## bare (0001)-oriented α-Al2O3 substrate, ordered monolayer of the carboxylic acid C13H26O2 (R-COOH → RCOO* + H*, R = dodecyl, H* on a surface anion), areal density 3.41 nm⁻², 2-molecule supercell
rev-vdW-DF2 results
remark: this kind of calculation missed its lab check; such changes were mostly too negative
work function shift ΔΦ on coating (vacuum-level step, excluding band bending): -0.81 eV